When anatase TiO₂:Sc,Sb (4 Sc and 4 Sb at Ti sites, 8-formula-unit cell) (lowest-energy arrangement identified, zero stress, space group I4̄m2, ideal anatase setting with a ≤ b, monodomain, clamped (constant-strain) response at 0 K) is calculated with LDA (remark: the same calculation in r2SCAN+rVV10 missed its lab check), the average static dielectric constant is 9.94, the static εr (E ∥ a) is 10.7, the b-axis static dielectric constant is 10.7 and the c-axis static κ is 8.51.
We ran LDA on Pb-doped rutile TiO₂ with 1 Pb replacing Ti and 1 O vacancy per 16 formula units (lowest-energy ordering found, stress-free Cm structure, ideal rutile setting with a ≤ b, clamped single-domain response at 0 K) (remark: the same calculation in r2SCAN+rVV10 missed its lab check; the rutile cell is partly reconstructed; the rutile cell can't hold a distortion that may lower it; the cell is polar, so this may be a frozen ferroelectric's response; undoped rutile TiO2 comes out much too soft) and found that its average static dielectric constant is 141, its static εr (E ∥ a) is 92.1, its b-axis static dielectric constant is 92.1 and its c-axis static κ is 238.
We ran HSE on Er-doped tetragonal (P42/nmc) HfO₂ with Er on 6.25% of cation sites and compensating vacancies on 1.56% of O sites (fully relaxed, single Hf₃₀Er₂O₆₃ SQS) (remark: the same calculation in r2SCAN+rVV10 missed its lab check; the tetragonal cell is distorted, and is tetragonal only on average; linear only in small fields; functionals disagree widely) and found that its average clamped static dielectric constant is 36.7, its smallest principal static relative permittivity, strain-clamped is 20.5, its middle eigenvalue of the static dielectric tensor at fixed strain is 38.3 and its largest principal static relative permittivity ε^S is 51.2.
When Lu-doped tetragonal (P42/nmc) Hf₀.₅Zr₀.₅O₂ with Lu on 12.5% of cation sites and compensating vacancies on 3.12% of O sites (fully relaxed, single Hf₁₄Zr₁₄Lu₄O₆₂ SQS) is calculated with r2SCAN+rVV10 (remark: this method missed its lab check), the average clamped static dielectric constant is 30.8, the smallest principal static relative permittivity, strain-clamped is 24.9, the middle eigenvalue of the static dielectric tensor at fixed strain is 32.3 and the largest principal static relative permittivity ε^S is 35.0.
When the ferroelectric orthorhombic phase of HfO₂ with 25% Zr on cation sites, the dopants filling neighbouring cation layers perpendicular to [010] one after another (unstrained Hf₂₄Zr₈O₆₄ supercell) is calculated with r²SCAN, the average clamped static dielectric constant is 22.6, the static relative permittivity εr along the long axis a at constant strain is 19.9, the b-axis static k value at fixed strain is 24.7 and the κ along the polar axis c (static, fixed strain) is 23.3.
When vacancy-compensated 12.5 cation% Y-doped ZrO₂ in the polar Pca21 structure (3.12% of O sites vacant, dopants grouped on neighbouring cation sites) (unstrained Zr₂₈Y₄O₆₂ supercell) is calculated with r²SCAN (remark: the polar phase is strongly distorted), the average clamped static dielectric constant is 28.9, the direction-averaged optical permittivity is 4.85, the static relative permittivity εr along the long axis a at constant strain is 23.2, the b-axis static k value at fixed strain is 28.7 and the κ along the polar axis c (static, fixed strain) is 34.9.
When monoclinic (P21/c) Hf0.5Zr0.5O2 with Bi on 12.5% of the cation sites and compensating vacancies on 3.12% of the O sites (stress-free, one quasi-random Hf14Zr14Bi4O62 cell) is calculated with GGA-PBEsol, the average clamped static dielectric constant is 21.5, the smallest principal static relative permittivity, strain-clamped is 18.0, the middle eigenvalue of the static dielectric tensor at fixed strain is 21.7 and the largest principal static relative permittivity ε^S is 24.7.
When La-doped t-ZrO₂ (P42/nmc, 12.5% cation substitution, 3.12% of O sites vacant for charge compensation, dopants filling successive cation planes normal to the polar-phase c axis) (unstrained Zr₂₈La₄O₆₂ supercell) is calculated with LDA (remark: the same calculation in r2SCAN+rVV10 missed its lab check; the tetragonal cell is distorted, and is tetragonal only on average), the average clamped static dielectric constant is 30.9, the smallest principal static relative permittivity, strain-clamped is 30.0, the middle eigenvalue of the static dielectric tensor at fixed strain is 30.2 and the largest principal static relative permittivity ε^S is 32.6.
When polar orthorhombic (Pca21) ZrO₂ with Ba on 3.12% of the cation sites and compensating vacancies on 1.56% of the O sites ((111) film, -1% epitaxial strain, one Zr₃₁BaO₆₃ SQS supercell) is calculated with LDA (remark: not checked against measurements), the average clamped static dielectric constant is 24.3, the static dielectric constant normal to the film at fixed strain is 25.0, the direction-averaged optical permittivity is 5.48, the static relative permittivity εr along the long axis a at constant strain is 21.1, the b-axis static k value at fixed strain is 25.2 and the κ along the polar axis c (static, fixed strain) is 26.6.
We ran r²SCAN on polar orthorhombic (Pca21) Hf₀.₅Zr₀.₅O₂ with Sr on 3.12% of the cation sites and compensating vacancies on 1.56% of the O sites ((111) film, -2% epitaxial strain, one Zr₁₆Hf₁₅SrO₆₃ SQS supercell) (remark: not checked against measurements) and found that its average clamped static dielectric constant is 22.8, its static dielectric constant normal to the film at fixed strain is 24.6, its direction-averaged optical permittivity is 4.83, its static relative permittivity εr along the long axis a at constant strain is 19.7, its b-axis static k value at fixed strain is 23.7 and its κ along the polar axis c (static, fixed strain) is 25.1.
When polar orthorhombic (Pca21) ZrO₂ with Sc on 6.25% of the cation sites and compensating vacancies on 1.56% of the O sites ((111) film, -1% epitaxial strain, one Zr₃₀Sc₂O₆₃ SQS supercell) is calculated with r2SCAN+rVV10 (remark: not checked against measurements), the average clamped static dielectric constant is 24.1, the static dielectric constant normal to the film at fixed strain is 24.3, the direction-averaged optical permittivity is 5.01, the static relative permittivity εr along the long axis a at constant strain is 20.5, the b-axis static k value at fixed strain is 25.0 and the κ along the polar axis c (static, fixed strain) is 26.7.
When polar orthorhombic (Pca21) HfO₂ with Sr on 3.12% of the cation sites and compensating vacancies on 1.56% of the O sites ((111) film, -3% epitaxial strain, one Hf₃₁SrO₆₃ SQS supercell) is calculated with r2SCAN+rVV10 (remark: not checked against measurements), the average clamped static dielectric constant is 20.1, the static dielectric constant normal to the film at fixed strain is 22.2, the direction-averaged optical permittivity is 4.71, the static relative permittivity εr along the long axis a at constant strain is 17.7, the b-axis static k value at fixed strain is 20.3 and the κ along the polar axis c (static, fixed strain) is 22.2.
When Pca2₁ Hf₀.₅Zr₀.₅O₂:N (6.25% anion-site substitution, 3.12% of O sites vacant for charge compensation) (fully relaxed, single Hf₁₆Zr₁₆O₅₈N₄ SQS) is calculated with GGA-PBEsol, the average clamped static dielectric constant is 28.3, the static relative permittivity εr along the long axis a at constant strain is 22.6, the b-axis static k value at fixed strain is 28.9 and the κ along the polar axis c (static, fixed strain) is 33.5.
When rutile-phase TiO₂ ((111) film clamped to the lattice of IrO2, space group C2/m, the ideal rutile cell's axes a ≤ b, single domain at 0 K and fixed strain) is calculated with r2SCAN+rVV10 with PBEsol's Born charges and ε∞ (remark: this method missed its lab check; functionals disagree on whether it's polar; its symmetry isn't settled; undoped rutile TiO2 comes out much too soft), the average static dielectric constant is 248, the out-of-plane ε(0) is 241, the static εr (E ∥ a) is 133, the b-axis static dielectric constant is 133 and the c-axis static κ is 476.
We ran GGA-PBEsol on polar orthorhombic (Pca21) HfO2 ((101) film at +3% biaxial strain) (remark: not checked against measurements) and found that its average clamped static dielectric constant is 27.3, its static dielectric constant normal to the film at fixed strain is 23.3, its direction-averaged optical permittivity is 5.12, its static relative permittivity εr along the long axis a at constant strain is 21.3, its b-axis static k value at fixed strain is 31.5 and its κ along the polar axis c (static, fixed strain) is 29.1.
We ran LDA on monoclinic HfO₂ of space group P21/c doped with Y (12.5% of cation sites) and Ti (6.25% of cation sites), compensated by vacancies on 3.12% of O sites (fully relaxed, single Hf₂₆Y₄Ti₂O₆₂ SQS) and found that its average clamped static dielectric constant is 17.9, its smallest principal static relative permittivity, strain-clamped is 14.7, its middle eigenvalue of the static dielectric tensor at fixed strain is 18.6 and its largest principal static relative permittivity ε^S is 20.3.
When polar orthorhombic (Pca21) Hf₀.₇₅Zr₀.₂₅O₂ with Al on 12.5% of the cation sites and compensating vacancies on 3.12% of the O sites (fully relaxed, single Hf₂₁Zr₇Al₄O₆₂ SQS) is calculated with r²SCAN, the average clamped static dielectric constant is 25.7, the static relative permittivity εr along the long axis a at constant strain is 19.6, the b-axis static k value at fixed strain is 25.7 and the κ along the polar axis c (static, fixed strain) is 31.8.
When 6.25 cat.% La + 6.25 cat.% Gd co-doped tetragonal ZrO₂ (P42/nmc) with compensating O vacancies on 3.12% of O sites (fully relaxed, single Zr₂₈La₂Gd₂O₆₂ SQS) is calculated with r²SCAN (remark: the same calculation in r2SCAN+rVV10 missed its lab check), the average clamped static dielectric constant is 45.1, the smallest principal static relative permittivity, strain-clamped is 24.4, the middle eigenvalue of the static dielectric tensor at fixed strain is 41.3 and the largest principal static relative permittivity ε^S is 69.7.
We ran r2SCAN+rVV10 with PBEsol's Born charges and ε∞ on perovskite CaTiO₃ with 2 Y substituting for Ca and 1 Ca vacancy per 8 formula units (lowest-energy config. found, stress = 0, SG Pm, pseudocubic a ≤ b ≤ c, single domain, 0 K, const. strain) (remark: this method missed its lab check; the perovskite cell's tilts and polarity may come from its cation order; the cell is polar, so this may be a frozen ferroelectric's response; r2SCAN+rVV10 overestimates undoped CaTiO3's permittivity) and found that its average static dielectric constant is 103, its static εr (E ∥ a) is 90.2, its b-axis static dielectric constant is 158 and its c-axis static κ is 59.6.
When P21/c-phase Hf₀.₂₅Zr₀.₇₅O₂ with an uncompensated oxygen-vacancy concentration of 3.12% of oxygen sites (fully relaxed, single Zr₂₄Hf₈O₆₂ SQS) is calculated with LDA (remark: not checked against measurements), the average clamped static dielectric constant is 19.6, the direction-averaged optical permittivity is 6.04, the smallest principal static relative permittivity, strain-clamped is 15.9, the middle eigenvalue of the static dielectric tensor at fixed strain is 20.6 and the largest principal static relative permittivity ε^S is 22.4.
When monoclinic P21/c HfO₂ with 3.12% cation-site Mg doping and 1.56% of O sites vacant for charge compensation (coherent with the (111) plane of the polar phase at 0% biaxial strain, in its own most stable orientation, one SQS supercell (Hf₃₁MgO₆₃)) is calculated with GGA-PBEsol (remark: not checked against measurements; the monoclinic phase is strongly distorted), the average clamped static dielectric constant is 25.2, the εr,⊥ (static, clamped), long axis ~55° and twofold axis ~55° to the film's normal, normal within its acute angle is 20.8, the direction-averaged optical permittivity is 4.87, the smallest principal static relative permittivity, strain-clamped is 16.0, the middle eigenvalue of the static dielectric tensor at fixed strain is 22.6 and the largest principal static relative permittivity ε^S is 37.1.
When HfO₂ (Pca2₁) doped with Ce at 6.25% of the cation sublattice ((001) film, -3% epitaxial strain, one Hf₃₀Ce₂O₆₄ SQS supercell) is calculated with GGA-PBEsol (remark: not checked against measurements), the average clamped static dielectric constant is 21.5, the static dielectric constant normal to the film at fixed strain is 23.0, the direction-averaged optical permittivity is 5.34, the static relative permittivity εr along the long axis a at constant strain is 19.0, the b-axis static k value at fixed strain is 22.6 and the κ along the polar axis c (static, fixed strain) is 23.0.
We ran r²SCAN on polar orthorhombic (Pca21) ZrO₂ with 12.5% Si on the cation sites, the dopants filling adjacent cation planes in turn, normal to the a axis (unstrained Zr₂₈Si₄O₆₄ supercell) and found that its average clamped static dielectric constant is 28.1, its static relative permittivity εr along the long axis a at constant strain is 20.6, its b-axis static k value at fixed strain is 28.6 and its κ along the polar axis c (static, fixed strain) is 35.1.
We ran r²SCAN on the tetragonal P42/nmc phase of ZrO₂ with 3.12% of the O sublattice left vacant without charge compensation (epitaxially matched to polar-phase (001) at 0% in-plane biaxial strain, oriented to minimize its own energy, Zr₃₂O₆₂ cell) (remark: the same calculation in r2SCAN+rVV10 missed its lab check) and found that its average clamped static dielectric constant is 57.8, its static relative permittivity perpendicular to the film plane, strain held fixed, 4-fold axis lying in the plane is 78.2, its smallest principal static relative permittivity, strain-clamped is 18.1, its middle eigenvalue of the static dielectric tensor at fixed strain is 75.3 and its largest principal static relative permittivity ε^S is 80.0.
When t-phase Hf₀.₅Zr₀.₅O₂ (space group P42/nmc) with 9.38 cation% Y and 9.38 cation% P (fully relaxed, single Hf₁₃Zr₁₃Y₃P₃O₆₄ SQS) is calculated with LDA (remark: the same calculation in r2SCAN+rVV10 missed its lab check), the average clamped static dielectric constant is 31.6, the smallest principal static relative permittivity, strain-clamped is 23.1, the middle eigenvalue of the static dielectric tensor at fixed strain is 29.8 and the largest principal static relative permittivity ε^S is 42.1.
When monoclinic (P21/c) ZrO2 with Zn on 3.12% of the cation sites and Mo on 3.12% of the cation sites (stress-free, one quasi-random Zr30ZnMoO64 cell) is calculated with r2SCAN+rVV10, the average clamped static dielectric constant is 20.8, the smallest principal static relative permittivity, strain-clamped is 16.9, the middle eigenvalue of the static dielectric tensor at fixed strain is 21.9 and the largest principal static relative permittivity ε^S is 23.6.
We ran GGA-PBEsol on RP-structured Sr₄Ti₃O₁₀ ((001) film at -3% biaxial strain, space group Cmce, the ideal Ruddlesden-Popper cell's axes a ≤ b, single domain at 0 K and fixed strain) (remark: the same calculation in r2SCAN+rVV10 missed its lab check; the Ruddlesden-Popper cell can't hold tilts that may lower it) and found that its average static dielectric constant is 71.0, its out-of-plane ε(0) is 67.9, its static εr (E ∥ a) is 72.5, its b-axis static dielectric constant is 72.5 and its c-axis static κ is 67.9.